DFT results

Formula	Symmetry	Theory	Volume [Å³/atom]
Hg3Se2S	Cc, #9	r²SCAN+rVV10	28
LiGdCu2Sb2	P3m1	r²SCAN	20
DyNiSi2	Cmcm, #63	r²SCAN	16
ordered In0.75Ga0.25Te	I-42m, #121	r²SCAN	32